Simulation summary

crystal, symmetry, case, method, remark, result
Ba4 S4 Se1 Te3, Cm, -, rev-vdW-DF2, doubtful: the cell and its end members may not have kept one structure, mixing enthalpy with respect to Cmcm BaSeS and Cmcm BaTeS 4.596 meV per atom
Al2 Rh1 Ru2 Ta1, P4mm, "V_{Ru}× center (site 3 of 4), 48 atoms/cell", r2SCAN, -, average outward breathing displacement of the defect's nearest neighbours 0.010 angstrom; largest displacement magnitude among host-lattice atoms 0.082 angstrom
Ca2 O3 V1, Immm, "N_{O} center (site 1 of 2), on 1 of 24 sublattice sites", HSE06, -, calculated largest eigenvalue gap in the neighborhood of the Fermi level 2.468 eV; calculated energy gap between occupied and unoccupied states 2.468 eV; total magnetic moment per cell 1 μB; largest local magnetic moment (spin contribution) 2.415 μB
M-YTaO4, C2/c, "(110) surface, 14.2 Å film", r2SCAN, -, electron affinity χ 1.0 eV
(101)-oriented Au1 Ge1 Zr4 surface, P4/mcc, 8.4 Å slab, HSEsol, -, density of states N(E) averaged over approximately EF ± 0.2 eV 0.666 states/eV per atom
(110)-oriented Ba1 Zn2 surface, Imma, 6.3 Å slab, HISS, doubtful: it includes the strain energy of another functional's geometry, E_surf 0.6 J/m^2
Al4Sb3P, P-43m, -, HSE06, -, bulk elastic modulus 62 GPa
LuScO3, Pnma, -, r2SCAN+rVV10, -, E_form -3.9 eV atom⁻¹